Calculated properties

## ReMoTi (Cmcm)
DFT-r2SCAN results
magnitude of C_Q(Mo): 0.442 MHz
highest nuclear quadrupole resonance frequency of molybdenum: 0.129 MHz
V_zz(Re): 4.67 ×10²¹ V/m²
asymmetry parameter of the electric field gradient at Re: 0.23
magnitude of C_Q(Re): 219 MHz
highest nuclear quadrupole resonance frequency of rhenium: 65.1 MHz

## CoIr2 (C2/m)
DFT-r2SCAN results
d ln M/d ln V: 1.02
hydrostatic bulk modulus: 304 GPa

## Cr3NaS5 (C2/m)
DFT-r2SCAN results
hole effective mass at 9° from the c axis: 1.8 mₑ
hole effective mass along the b axis: 3.4 mₑ
m_h* (9° from a*): 8.3 mₑ

## InBr2F (Immm)
r2SCAN+rVV10 results
average Bader volume per In atom: 13.6 Å3
average Bader volume per Br atom: 35.9 Å3
average Bader volume per F atom: 16.0 Å3

## Bi2InTi8 (C2/m)
DFT-r2SCAN results
DOS at the Fermi level: 0.51 per eV per atom

## ordered Cu2In0.5Ga0.5 (F-43m)
DFT-r2SCAN results
average Bader volume per Cu atom: 12.6 Å3
average Bader volume per In atom: 17.0 Å3
average Bader volume per Ga atom: 15.5 Å3

## WIn2O6 (P4_2/mnm)
r2SCAN shifted to the HSE06 gap results
refractive index at 589 nm (E ⊥ c): 2.22
RI at 589 nm (along c): 2.33

## SnRbFrO3 (C2/c)
DFT-r2SCAN results
r2SCAN E_g w/o SOC: 2.49 eV

## Cu2C3N3H5I2 (P-1)
r2SCAN+rVV10 results
m*_DOS (electrons): 12 mₑ
conduction-band effective DOS at 300 K: 1e+21 cm⁻³
energy of the next conduction band above the lowest one: 0.06 eV
m_h: 3.7 mₑ
hole density-of-states effective mass: 5.8 mₑ
effective DOS N_v (T = 300 K): 3.5e+20 cm⁻³

## TiBaO3 (P2_1/m)
r2SCAN shifted to the HSE06 gap results
refractive index at 589 nm for light polarized at 31° to a: 1.79
n (E ∥ b, λ = 589 nm): 1.84
n (λ = 589 nm, E at 50° to c): 1.88
expt.: TiBaO3 (P4mm): refractive index = 2.4164 (at 632.8 nm, in the basal plane, 298 K)

## In3Ba4Ge (Pmm2)
DFT-r2SCAN results
V_zz(Ge): -8.40 ×10²¹ V/m²
asymmetry parameter of the electric field gradient at Ge: 0.91
magnitude of C_Q(Ge): 39.8 MHz
highest nuclear quadrupole resonance frequency of germanium: 6.18 MHz

## CuPd2PtO6 (Cmmm)
DFT-r2SCAN results
average spin moment m_s per Cu site including the moments it induces: 0.89 Bohr magnetons